Computed values

finite-field PBEsol predicts that those unreacted O-H bonds that were held in place (2 per cell) around the step Y-O-H* + HfCl4 → Y-O-HfCl3* + HCl (earlier: YCp3 binds at O-H and loses Cp as CpH, then H2O replaces the grafted group's Cp with OH, releasing CpH (twice)) on OH-terminated α-cristobalite SiO2(101) with 4.9 single Si-OH groups per nm² (lateral cell size 1.6 nm²) (remark: not checked against measurements; another conformer than in r2SCAN+rVV10; one OH had gained or lost an atom beforehand, which the equation doesn't show; each bond is taken as a local mode) has a total infrared stretching intensity before the reaction step, polarised perpendicular to the surface of 8 km/mol.

finite-field PBEsol gives those unreacted N-H bonds that were held in place (7 per cell) around the step N-H* + Hf(NMe2)4 → N-Hf(NMe2)3* + HNMe2 on amorphous Si3N4 surface carrying 4.3 × 10¹⁴ NH2/cm² and 4.3 × 10¹⁴ NH/cm² (lateral cell size 1.2 nm²) (remark: not checked against measurements; one small patch, and a learned potential made the glass; each bond is taken as a local mode) a total infrared stretching intensity before the reaction step, polarised perpendicular to the surface of 59 km/mol.

finite-field PBEsol gives those unreacted Ge-H bonds that were held in place (8 per cell) around the step Ge-H* + HfCl4 → Ge-HfCl3* + HCl on H-passivated Ge(111) surface with one H bonded to each top-layer Ge (lateral cell size 1.2 nm²) (remark: not checked against measurements; the product may have lower forms; each bond is taken as a local mode) a total IR absorption intensity of these bonds' stretches in the step's product state (E-field along the surface normal) of 100 km/mol.

finite-field PBEsol gives those unreacted P-H bonds that were held in place (3 per cell) around the step Zn(CH3)2(g) + H* → ZnCH3* + CH4(g) (at a surface P atom; with one H on each dimer) on H-covered In0.5Ga0.5P(001)-2×2 (1.3 nm² cell) (remark: not checked against measurements; the product may have lower forms; each bond is taken as a local mode) a total IR absorption intensity of these bonds' stretches in the step's product state (E-field along the surface normal) of 5 km/mol.